First-principles data

- α-cristobalite SiO2(101) with 4.9 single silanols per nm², Hf atom (bonded to 4 Br, and to 2 O of the surface) of intact adsorbed HfBr4, coverage 0.61 per nm²: HSE06 ΔSCF on r2SCAN+rVV10 geometries (remark: its lab check passed, but had no case like this; its calibration, in a metal, may not carry over; less sure for a transition metal in a compound) core-level Hf 4f7/2 binding energy (from the vacuum level of the adsorbate-free surface, calibrated to one measured line) 23.14 eV
- a-HfO<sub>2</sub> with OH coverage of 6.7 nm⁻², surface Hf atom (bonded to 6 O, and to F of the adsorbate; 3.1 Å below the adsorbate-free surface's top heavy atom) beside intact adsorbed SiF4, coverage 0.84 per nm²: PBEsol ΔSCF on r2SCAN+rVV10 geometries (remark: its lab check passed, but had no case like this; one small patch, and a learned potential made the glass; its calibration, in a metal, may not carry over; less sure for a transition metal in a compound) core-level Hf 4f7/2 binding energy (from the vacuum level of the adsorbate-free surface, calibrated to one measured line) 20.86 eV